Simulation summary

gaseous InCl(AsH3), name: (arsine)chloroindium; binary-encounter-Bethe (BEB) theory on G0W0 levels//ωB97X-D3(BJ) (remark: not checked against measurements); total electron impact ionisation cross-section at 10 eV: 0.214 Å²; total electron impact ionisation cross-section at 12 eV: 1.31 Å²; total electron impact ionisation cross-section at 15 eV: 3.61 Å²; total electron impact ionisation cross-section at 20 eV: 7.02 Å²; total electron impact ionisation cross-section at 30 eV: 11.1 Å²; total electron impact ionisation cross-section at 50 eV: 13.8 Å²
NbH3Cp2 adsorbed on Si-terminated NbSi2(10-12) precovered with 4.9 I per nm², 2.05 nm² cell; rev-vdW-DF2 (remark: this method missed its lab check on clean surfaces; the surface itself rearranges; the clean surface was searched harder than the layer); change in adsorbate binding energy from the clean surface (positive = weakened, negative = strengthened): 0.40 eV
fourth transition state in the aqueous cleavage of the Si-As bond of SiH2(OH)-AsH2 (a cluster model of arsenic-doped silicon) by HF with H3O⁺, 3 further explicit waters, etchant at 1 mol/L, its parts already together, associative path; at this point: Si-As breaks; B3LYP-D4/C-PCM; silicon–arsenic separation along the bond to the leaving group: 2.604 Å; imaginary frequency magnitude: 124 1/cm
bare diamond(100), with symmetric dimers (2×1), O atom (bonded to C, and to C of the surface; accepting an H bond from O) of intact adsorbed acetylacetone (enol), coverage 0.99 per nm²; r2SCAN ΔSCF on r2SCAN+rVV10 geometries (remark: not checked against measurements; at best metastable, as a reacted form is lower); O 1s binding energy shift relative to O bonded to C in gas-phase acetylacetone: 0.77 eV; initial-state part of the O 1s shift (relative to O bonded to C in gaseous Hacac): 2.23 eV; final-state effect on the O 1s binding-energy shift with respect to O bonded to C in gaseous acetylacetone: -1.46 eV
ZrSiO4 (I41/amd), F on O's site next to a vacancy of O, charge -2, spin 1/2, about Cs symmetry, nucleus: O with 1 Si at 1.63 Å and 2 Zr at 2.06 to 2.34 Å, 2.34 Å from the atom with the most spin, mean of 2 alike; r2SCAN on HSE06 geometries (remark: in a test radical the isotropic part was over 25% off the all-electron value); isotropic ¹⁷O hyperfine constant A_iso: -2.16 MHz; axial component of the ¹⁷O hyperfine tensor, (A∥ − A_iso)/2: -2.39 MHz
fluorinated (1̄11) facet of m-HfO₂ (θ_F = 18.3 nm⁻²), C atom (bonded to H and 3 F) of intact adsorbed CHF3, coverage 0.76 × 10¹⁴ cm⁻²; PBEsol ΔSCF on r2SCAN+rVV10 geometries (remark: its lab check passed, but had no case like this; the surface is metastable, as it has a lower form); EB(C 1s) (adsorbate-free surface E_vac = 0, calibrated to one experimental line): 298.47 eV
rutile SnO₂ (P4₂/mnm), N_O-Ga_Sn, C1-symmetric defect with net charge +4; RPBE at r2SCAN's lattice; average distance between the defect N atom and 2 neighboring O atoms: 1.277 Å
cubic BN, Hᵢ center, total magnetic moment 1 μB for q = 0 and 0 μB for q = -1, metastable configuration at q = -1; DD-r2SCAN; configuration coordinate displacement ΔQ for the 0/-1 transition: 0.89 amu^½ Å; peak atomic displacement for the 0/-1 charge-state pair: 0.17 Å